{"compound": "amorphous oxide of Ga and Zn in the atomic ratio 2:1", "system": "O atom (of those within 4 Å) whose 1s level changes most at an O vacancy (charge +2)", "method": "r2SCAN with half a core hole", "remark": "such values missed their lab check; a learned potential made the glass; some sites include a lasting rearrangement of the glass", "E_onset(defect) − E_onset(defect-free) for the O K edge of the same atom, averaged over 34 sites [eV]": 0.01, "lowest value over 34 sites of the oxygen K-edge X-ray absorption onset shift, referenced to the same atom without the defect [eV]": -1.29, "maximum signed shift among 34 sites of the O K-edge NEXAFS onset from that of the same atom in the defect-free cell [eV]": 0.71, "site-to-site variation in the shift of the oxygen K-edge onset (1σ, 34 sites) [eV]": 0.43, "shift in the O K-edge absorption threshold from that of the same atom with no defect, average of the 14 sites with bonds to 2 gallium and 1 zinc atoms [eV]": -0.03, "shift in the O K-edge absorption threshold from that of the same atom with no defect, average of the 3 sites with bonds to 2 gallium and 2 zinc atoms [eV]": 0.46}